Computed values

## the reaction MoO2F2(g) + 3/2 N2H4(g) → Mo(s) + 3/2 N2(g) + 2 H2O(g) + 2 HF(g)
ωB97M(2) with measured sublimation enthalpies results
remark: the same calculation in ωB97M-V missed its lab check
ΔH$_{r}$ at 298 K: -1.72 eV

## free-standing (110) slab of tetragonal (P42/nmc) HfO$_{2}$ with 5 cation layers, indexing cell: 3.6 × 3.6 × 5.2 Å, adsorbates: none, symmetry: constrained
HSE06 on r2SCAN+rVV10 geometries results
remark: not checked against measurements
ΔE$_{bulk}$ of the parent phase relative to the m-phase (P21/c): 154.7 meV per cation

## Si$_{2}$ON$_{2}$ in Cmc2$_{1}$, No. 36, Fe interstitial
r2SCAN with HSE06 band edges results
remark: a lower state may be missing; less sure for a partly filled d or f shell; the host's gap may be too narrow
E(+/-) - E$_{VBM}$: 4.57 eV
E$_{CBM}$ - E(+/-): 2.04 eV
E(-/2-) - E$_{VBM}$: 5.49 eV
E$_{CBM}$ - E(-/2-): 1.13 eV

## amorphous Si3N4 with 4.3 NH2 and 4.3 NH per nm², reaction N-H* + MoO2Cl2 → N-MoO2Cl* + HCl at a full inhibitor layer of benzenethiol (bound by PhSH + NH2* → C6H5S* + NH3; 3.4 per nm²), less one molecule per cell,, 1.16 nm² cell
r2SCAN+rVV10 results
remark: one patch of a glass that a learned potential made; the slab has a lower form
transition-state Bader charge of the reacting N atom: -1.67 e
transition-state Bader charge of the reacting H atom: 0.46 e
transition-state Bader charge of the reacting Mo atom: 2.50 e
transition-state Bader charge of the reacting Cl atom: -0.65 e